First-principles data

r2SCAN+U predicts that LiCu$_2$GaTi$_2$O$_8$ [Imm2, #44] has a total magnetic moment per atom of 0.00 μB per atom.